{"compound": "monoclinic HfO2(-111) bearing 2.3 terminal OH and 2.3 bridging OH per nm² (hydroxylated)", "system": "reaction O-H* + ZnCl2 → O-ZnCl* + HCl (first ligand exchange), cell area 1.31 nm²", "method": "HSE06-D3(BJ)//r2SCAN+rVV10", "vacuum-aligned lowest empty level of the slab after reaction and purge of any gaseous product [eV]": -1.93}
{"compound": "α-cristobalite SiO2(101) with 4.9 single silanols per nm²", "system": "reaction Zn-O-H* + GaMe3 → Zn-O-GaMe2* + CH4 (next cycle's ligand exchange; following O-H* + ZnMe2 → O-ZnMe* + CH4 and then O-ZnMe* + H2O → O-Zn(OH)* + CH4; the grafted Zn is bonded to one O and one OH of the surface), 1.63 nm² cell", "method": "HSE06-D3(BJ)//r2SCAN+rVV10", "vacuum-aligned lowest empty level of the slab after reaction and purge of any gaseous product [eV]": -1.46}
{"compound": "hydrogen-terminated 4H-SiC(000-1) with one C-H bond per top-layer C atom", "system": "etch step (*Si)3CH + HF(g) → (*Si)3CF + H2(g) (HF replacing H), cell area 0.98 nm²", "method": "HSE06-D3(BJ)//r2SCAN+rVV10", "remark": "on the hexagonally stacked one of this polytype's two terraces", "lowest unoccupied eigenvalue of the reacted slab, referenced to the vacuum level, with no gas-phase products present [eV]": -1.44}
{"compound": "(111)-oriented germanium in which every top surface atom carries one H atom", "system": "etch step (*Ge)SiH2(OH) + HCl(g) → *GeH + SiH2Cl(OH)(g) (HCl breaking the last Si-Ge back bond), cell area 1.25 nm²", "method": "r2SCAN+rVV10", "remark": "its k-points omit Γ, so the gap may be too wide", "lowest unoccupied eigenvalue of the reacted slab, referenced to the vacuum level, with no gas-phase products present [eV]": -3.20}
{"compound": "(2×1)-reconstructed Si0.5Ge0.5(100) surface with each dimer atom terminated by one hydrogen atom", "system": "etch step (*Ge)(*Si)(*SiH)GeF + HF(g) + H2O(g) → (*Ge)(*Si)GeF2 + *SiH2 + H2O(g) (HF breaking the Ge-Si dimer bond, with H2O as the proton's relay), reactive Ge (initial bond lengths to F, Si, Si, Ge of 1.77, 2.40, 2.46, 2.44 Å), scission of the 2.46 Å bond, 1.22 nm² supercell", "method": "HSE06-D3(BJ)//r2SCAN+rVV10", "remark": "its k-points omit Γ, so the gap may be too wide; one random arrangement of the alloy", "lowest unoccupied eigenvalue of the reacted slab, referenced to the vacuum level, with no gas-phase products present [eV]": -3.52}